PBEsol gives a neutral Al-on-Ti antisite (site 3 of 3) in Ti3WAl8 [Amm2] (36-atom cell, from the pure elements) a formation energy of 1.46 eV.